Compound, Space group, Theory, Magnetic moment [Bohr magnetons per atom]
RbZn3Sb3, Pm-3n, r²SCAN+rVV10, 0.0